Relaxed structures from a DFT study of SiH4 adsorbed on Si-terminated tetragonal MoSi2(112) precovered with 6.5 Br per nm²

They can include metastable forms and reference structures, such as a clean host or a free molecule. Learned potentials proposed many of the starting structures, and made any amorphous part.

A slab (Br8H4Mo24Si61), relaxed in rev-vdW-DF2 with the first 48 atoms held:
97
Lattice="12.8556 0 0 -3.222 9.6417 0 0 0 27.5" pbc="T T F"
Si 3.178 3.18 6
Si 9.606 3.18 6
Si -0.039 6.394 6
Si 6.389 6.394 6
Si 3.172 9.608 6
Si 9.6 9.608 6
Si 5.609 2.397 6.673
Si 12.036 2.397 6.673
Si 2.392 5.611 6.673
Si 8.82 5.611 6.673
Si -0.825 8.825 6.673
Si 5.603 8.825 6.673
Mo 1.581 1.583 7.321
Mo 8.009 1.583 7.321
Mo 4.793 4.797 7.321
Mo 11.22 4.797 7.321
Mo 1.576 8.011 7.321
Mo 8.004 8.011 7.321
Si 3.982 0.769 7.968
Si 10.41 0.769 7.968
Si 0.765 3.983 7.968
Si 7.193 3.983 7.968
Si 3.977 7.197 7.968
Si 10.404 7.197 7.968
Si 3.196 3.199 8.641
Si 9.624 3.199 8.641
Si -0.02 6.413 8.641
Si 6.407 6.413 8.641
Si 3.191 9.627 8.641
Si 9.619 9.627 8.641
Mo 5.597 2.385 9.289
Mo 12.024 2.385 9.289
Mo 2.38 5.599 9.289
Mo 8.808 5.599 9.289
Mo -0.836 8.813 9.289
Mo 5.591 8.813 9.289
Si 1.57 1.571 9.937
Si 7.997 1.571 9.937
Si 4.781 4.785 9.937
Si 11.209 4.785 9.937
Si 1.564 7.999 9.937
Si 7.992 7.999 9.937
Si 4 0.787 10.609
Si 10.428 0.787 10.609
Si 0.784 4.001 10.609
Si 7.212 4.001 10.609
Si 3.995 7.215 10.609
Si 10.423 7.215 10.609
Mo 3.207 3.196 11.243
Mo 9.608 3.199 11.243
Mo -0.036 6.407 11.255
Mo 6.409 6.393 11.282
Mo 3.202 9.632 11.252
Mo 9.616 9.608 11.27
Si 2.417 5.607 11.848
Si 5.611 2.4 11.867
Si 12.002 2.399 11.892
Si 8.752 5.661 11.883
Si -0.834 8.819 11.864
Si 5.624 8.834 11.879
Si 8.037 1.622 12.6
Si -1.474 4.742 12.579
Si 1.597 1.57 12.737
Si 4.794 4.779 12.721
Si 1.578 7.999 12.745
Si 8.028 8.018 12.788
Mo 4.011 0.777 13.102
Mo 0.848 4.001 13.119
Mo 3.977 7.223 13.096
Mo 10.432 0.802 13.184
Mo -2.375 7.251 13.228
Mo 7.219 3.935 13.259
Si 3.213 3.146 13.827
Si 0.045 6.343 13.837
Si 6.265 6.64 13.843
Si 3.183 9.584 13.817
Si 9.644 9.573 13.847
Si 9.544 4.863 13.984
Si -0.463 2.243 14.466
Si 5.626 2.261 14.483
Si 9.289 2.604 14.54
Si 2.528 5.598 14.459
Si -0.511 8.744 14.458
Si 5.511 8.959 14.526
Br 6.69 5.207 15.63
Br 9.97 6.374 15.768
Br 5.349 2.169 16.732
Br -0.172 2.485 16.695
Br 2.538 5.605 16.719
Br -0.469 8.77 16.717
Br 9.005 2.601 16.784
Br 5.331 8.601 16.764
H 8.647 9.033 16.779
Si 8.577 8.925 18.268
H 8.124 7.548 18.628
H 10.845 0.289 18.809
H -2.923 9.158 18.842

A slab (Br8H4Mo24Si61), relaxed in rev-vdW-DF2 with the first 48 atoms held:
97
Lattice="12.8556 0 0 -3.222 9.6417 0 0 0 27.5" pbc="T T F"
Si 3.178 3.18 6
Si 9.606 3.18 6
Si -0.039 6.394 6
Si 6.389 6.394 6
Si 3.172 9.608 6
Si 9.6 9.608 6
Si 5.609 2.397 6.673
Si 12.036 2.397 6.673
Si 2.392 5.611 6.673
Si 8.82 5.611 6.673
Si -0.825 8.825 6.673
Si 5.603 8.825 6.673
Mo 1.581 1.583 7.321
Mo 8.009 1.583 7.321
Mo 4.793 4.797 7.321
Mo 11.22 4.797 7.321
Mo 1.576 8.011 7.321
Mo 8.004 8.011 7.321
Si 3.982 0.769 7.968
Si 10.41 0.769 7.968
Si 0.765 3.983 7.968
Si 7.193 3.983 7.968
Si 3.977 7.197 7.968
Si 10.404 7.197 7.968
Si 3.196 3.199 8.641
Si 9.624 3.199 8.641
Si -0.02 6.413 8.641
Si 6.407 6.413 8.641
Si 3.191 9.627 8.641
Si 9.619 9.627 8.641
Mo 5.597 2.385 9.289
Mo 12.024 2.385 9.289
Mo 2.38 5.599 9.289
Mo 8.808 5.599 9.289
Mo -0.836 8.813 9.289
Mo 5.591 8.813 9.289
Si 1.57 1.571 9.937
Si 7.997 1.571 9.937
Si 4.781 4.785 9.937
Si 11.209 4.785 9.937
Si 1.564 7.999 9.937
Si 7.992 7.999 9.937
Si 4 0.787 10.609
Si 10.428 0.787 10.609
Si 0.784 4.001 10.609
Si 7.212 4.001 10.609
Si 3.995 7.215 10.609
Si 10.423 7.215 10.609
Mo 3.207 3.197 11.243
Mo 9.608 3.198 11.243
Mo -0.036 6.407 11.255
Mo 6.41 6.393 11.283
Mo 3.203 9.633 11.252
Mo 9.616 9.608 11.27
Si 2.417 5.606 11.848
Si 5.611 2.4 11.867
Si 12.002 2.399 11.892
Si 8.753 5.66 11.883
Si -0.834 8.818 11.864
Si 5.625 8.834 11.879
Si 8.038 1.622 12.6
Si -1.473 4.741 12.579
Si 1.598 1.57 12.738
Si 4.795 4.778 12.723
Si 1.578 7.999 12.745
Si 8.028 8.018 12.789
Mo 4.012 0.776 13.102
Mo 0.848 4.001 13.119
Mo 3.978 7.223 13.096
Mo 10.432 0.801 13.183
Mo -2.375 7.25 13.228
Mo 7.22 3.934 13.259
Si 3.213 3.145 13.828
Si 0.044 6.343 13.837
Si 6.265 6.638 13.843
Si 3.184 9.584 13.816
Si 9.644 9.572 13.847
Si 9.545 4.863 13.985
Si -0.459 2.241 14.468
Si 5.624 2.262 14.483
Si 9.293 2.604 14.539
Si 2.529 5.598 14.459
Si -0.513 8.746 14.458
Si 5.514 8.957 14.525
Br 6.692 5.206 15.63
Br 9.969 6.374 15.768
Br 5.353 2.164 16.733
Br -0.167 2.479 16.697
Br 2.535 5.604 16.719
Br -0.464 8.768 16.717
Br 9.007 2.6 16.783
Br 5.336 8.601 16.764
H 8.653 9.031 16.777
Si 8.588 8.92 18.266
H 8.15 7.539 18.626
H 10.849 0.276 18.811
H -2.913 9.166 18.839

A slab (Br8H4Mo24Si61), relaxed in rev-vdW-DF2 with the first 48 atoms held:
97
Lattice="12.8556 0 0 -3.222 9.6417 0 0 0 27.5" pbc="T T F"
Si 3.178 3.18 6
Si 9.606 3.18 6
Si -0.039 6.394 6
Si 6.389 6.394 6
Si 3.172 9.608 6
Si 9.6 9.608 6
Si 5.609 2.397 6.673
Si 12.036 2.397 6.673
Si 2.392 5.611 6.673
Si 8.82 5.611 6.673
Si -0.825 8.825 6.673
Si 5.603 8.825 6.673
Mo 1.581 1.583 7.321
Mo 8.009 1.583 7.321
Mo 4.793 4.797 7.321
Mo 11.22 4.797 7.321
Mo 1.576 8.011 7.321
Mo 8.004 8.011 7.321
Si 3.982 0.769 7.968
Si 10.41 0.769 7.968
Si 0.765 3.983 7.968
Si 7.193 3.983 7.968
Si 3.977 7.197 7.968
Si 10.404 7.197 7.968
Si 3.196 3.199 8.641
Si 9.624 3.199 8.641
Si -0.02 6.413 8.641
Si 6.407 6.413 8.641
Si 3.191 9.627 8.641
Si 9.619 9.627 8.641
Mo 5.597 2.385 9.289
Mo 12.024 2.385 9.289
Mo 2.38 5.599 9.289
Mo 8.808 5.599 9.289
Mo -0.836 8.813 9.289
Mo 5.591 8.813 9.289
Si 1.57 1.571 9.937
Si 7.997 1.571 9.937
Si 4.781 4.785 9.937
Si 11.209 4.785 9.937
Si 1.564 7.999 9.937
Si 7.992 7.999 9.937
Si 4 0.787 10.609
Si 10.428 0.787 10.609
Si 0.784 4.001 10.609
Si 7.212 4.001 10.609
Si 3.995 7.215 10.609
Si 10.423 7.215 10.609
Mo 3.208 3.197 11.243
Mo 9.608 3.199 11.243
Mo -0.036 6.407 11.255
Mo 6.409 6.393 11.283
Mo 3.202 9.632 11.252
Mo 9.616 9.608 11.27
Si 2.417 5.606 11.848
Si 5.611 2.4 11.867
Si 12.002 2.399 11.892
Si 8.752 5.661 11.883
Si -0.834 8.819 11.864
Si 5.624 8.834 11.879
Si 8.037 1.622 12.6
Si -1.474 4.741 12.579
Si 1.597 1.57 12.737
Si 4.794 4.779 12.722
Si 1.578 7.999 12.745
Si 8.028 8.018 12.788
Mo 4.011 0.777 13.102
Mo 0.848 4.001 13.119
Mo 3.977 7.223 13.096
Mo 10.432 0.801 13.183
Mo -2.375 7.251 13.228
Mo 7.219 3.935 13.259
Si 3.213 3.146 13.827
Si 0.045 6.342 13.837
Si 6.265 6.639 13.843
Si 3.183 9.584 13.817
Si 9.643 9.573 13.847
Si 9.544 4.862 13.984
Si -0.462 2.243 14.467
Si 5.627 2.26 14.483
Si 9.289 2.603 14.54
Si 2.527 5.599 14.459
Si -0.511 8.744 14.458
Si 5.512 8.958 14.526
Br 6.691 5.207 15.63
Br 9.97 6.373 15.767
Br 5.349 2.169 16.732
Br -0.172 2.483 16.696
Br 2.538 5.604 16.719
Br -0.466 8.769 16.716
Br 9.005 2.601 16.785
Br 5.33 8.601 16.764
H 8.646 9.032 16.774
Si 8.582 8.903 18.261
H 8.126 7.523 18.603
H 10.857 0.263 18.822
H -2.914 9.122 18.832

A slab (Br8H4Mo24Si61), relaxed in rev-vdW-DF2 with the first 48 atoms held:
97
Lattice="12.8556 0 0 -3.222 9.6417 0 0 0 27.5" pbc="T T F"
Si 3.178 3.18 6
Si 9.606 3.18 6
Si -0.039 6.394 6
Si 6.389 6.394 6
Si 3.172 9.608 6
Si 9.6 9.608 6
Si 5.609 2.397 6.673
Si 12.036 2.397 6.673
Si 2.392 5.611 6.673
Si 8.82 5.611 6.673
Si -0.825 8.825 6.673
Si 5.603 8.825 6.673
Mo 1.581 1.583 7.321
Mo 8.009 1.583 7.321
Mo 4.793 4.797 7.321
Mo 11.22 4.797 7.321
Mo 1.576 8.011 7.321
Mo 8.004 8.011 7.321
Si 3.982 0.769 7.968
Si 10.41 0.769 7.968
Si 0.765 3.983 7.968
Si 7.193 3.983 7.968
Si 3.977 7.197 7.968
Si 10.404 7.197 7.968
Si 3.196 3.199 8.641
Si 9.624 3.199 8.641
Si -0.02 6.413 8.641
Si 6.407 6.413 8.641
Si 3.191 9.627 8.641
Si 9.619 9.627 8.641
Mo 5.597 2.385 9.289
Mo 12.024 2.385 9.289
Mo 2.38 5.599 9.289
Mo 8.808 5.599 9.289
Mo -0.836 8.813 9.289
Mo 5.591 8.813 9.289
Si 1.57 1.571 9.937
Si 7.997 1.571 9.937
Si 4.781 4.785 9.937
Si 11.209 4.785 9.937
Si 1.564 7.999 9.937
Si 7.992 7.999 9.937
Si 4 0.787 10.609
Si 10.428 0.787 10.609
Si 0.784 4.001 10.609
Si 7.212 4.001 10.609
Si 3.995 7.215 10.609
Si 10.423 7.215 10.609
Mo 3.206 3.196 11.244
Mo 9.609 3.2 11.244
Mo -0.036 6.407 11.261
Mo 6.408 6.393 11.276
Mo 3.204 9.632 11.256
Mo 9.617 9.608 11.255
Si 5.61 2.399 11.869
Si 12.006 2.401 11.894
Si 2.415 5.607 11.852
Si 8.753 5.659 11.879
Si -0.831 8.819 11.862
Si 5.625 8.833 11.877
Si 8.04 1.622 12.605
Si -1.478 4.742 12.59
Si 1.598 1.57 12.734
Si 4.791 4.775 12.72
Si 1.579 7.998 12.754
Si 8.018 8.017 12.777
Mo 4.011 0.775 13.104
Mo 0.846 3.999 13.13
Mo 3.983 7.222 13.099
Mo 10.438 0.804 13.174
Mo -2.381 7.258 13.219
Mo 7.217 3.935 13.26
Si 3.216 3.139 13.831
Si 0.04 6.341 13.849
Si 6.272 6.61 13.839
Si 3.198 9.575 13.825
Si 9.641 9.576 13.813
Si 9.528 4.887 13.994
Si -0.439 2.228 14.488
Si 5.647 2.236 14.482
Si 9.306 2.618 14.534
Si 2.546 5.583 14.459
Si -0.525 8.746 14.458
Si 5.571 8.932 14.521
Br 6.651 5.176 15.636
Br 9.858 6.468 15.748
Br 5.367 2.133 16.732
Br -0.184 2.151 16.733
Br 2.603 5.596 16.72
Br -0.533 8.803 16.719
Br 9.019 2.642 16.78
Br 5.607 8.622 16.767
H -0.523 5.369 17.659
H 10.242 5.281 18.901
Si -1.127 5.332 19.018
H -0.648 4.125 19.748
H -0.737 6.559 19.771

A slab (Br8H4Mo24Si61), relaxed in rev-vdW-DF2 with the first 48 atoms held:
97
Lattice="12.8556 0 0 -3.222 9.6417 0 0 0 27.5" pbc="T T F"
Si 3.178 3.18 6
Si 9.606 3.18 6
Si -0.039 6.394 6
Si 6.389 6.394 6
Si 3.172 9.608 6
Si 9.6 9.608 6
Si 5.609 2.397 6.673
Si 12.036 2.397 6.673
Si 2.392 5.611 6.673
Si 8.82 5.611 6.673
Si -0.825 8.825 6.673
Si 5.603 8.825 6.673
Mo 1.581 1.583 7.321
Mo 8.009 1.583 7.321
Mo 4.793 4.797 7.321
Mo 11.22 4.797 7.321
Mo 1.576 8.011 7.321
Mo 8.004 8.011 7.321
Si 3.982 0.769 7.968
Si 10.41 0.769 7.968
Si 0.765 3.983 7.968
Si 7.193 3.983 7.968
Si 3.977 7.197 7.968
Si 10.404 7.197 7.968
Si 3.196 3.199 8.641
Si 9.624 3.199 8.641
Si -0.02 6.413 8.641
Si 6.407 6.413 8.641
Si 3.191 9.627 8.641
Si 9.619 9.627 8.641
Mo 5.597 2.385 9.289
Mo 12.024 2.385 9.289
Mo 2.38 5.599 9.289
Mo 8.808 5.599 9.289
Mo -0.836 8.813 9.289
Mo 5.591 8.813 9.289
Si 1.57 1.571 9.937
Si 7.997 1.571 9.937
Si 4.781 4.785 9.937
Si 11.209 4.785 9.937
Si 1.564 7.999 9.937
Si 7.992 7.999 9.937
Si 4 0.787 10.609
Si 10.428 0.787 10.609
Si 0.784 4.001 10.609
Si 7.212 4.001 10.609
Si 3.995 7.215 10.609
Si 10.423 7.215 10.609
Mo 3.206 3.197 11.244
Mo 9.608 3.2 11.243
Mo -0.036 6.407 11.258
Mo 6.408 6.393 11.277
Mo 3.203 9.632 11.256
Mo 9.617 9.608 11.259
Si 5.61 2.399 11.869
Si 12.005 2.4 11.894
Si 2.416 5.607 11.851
Si 8.752 5.66 11.88
Si -0.832 8.819 11.863
Si 5.625 8.833 11.877
Si 8.039 1.622 12.602
Si -1.477 4.742 12.586
Si 1.598 1.571 12.734
Si 4.792 4.776 12.721
Si 1.579 8 12.752
Si 8.021 8.017 12.783
Mo 4.01 0.776 13.104
Mo 0.846 4 13.127
Mo 3.981 7.222 13.1
Mo 10.437 0.803 13.175
Mo -2.379 7.255 13.222
Mo 7.218 3.935 13.258
Si 3.214 3.143 13.83
Si 0.041 6.344 13.843
Si 6.27 6.619 13.838
Si 3.194 9.58 13.826
Si 9.642 9.577 13.822
Si 9.534 4.878 13.99
Si -0.449 2.234 14.485
Si 5.637 2.248 14.482
Si 9.298 2.612 14.535
Si 2.532 5.595 14.461
Si -0.528 8.75 14.459
Si 5.556 8.943 14.521
Br 6.669 5.187 15.63
Br 9.912 6.428 15.76
Br -0.21 2.237 16.732
Br 5.351 2.155 16.732
Br 2.55 5.608 16.722
Br -0.535 8.797 16.721
Br 8.995 2.633 16.778
Br 5.581 8.62 16.766
H 8.57 7.748 18.626
H 6.97 5.923 18.805
H 9.354 5.464 18.932
Si 8.284 6.441 19.284
H 8.238 6.62 20.762
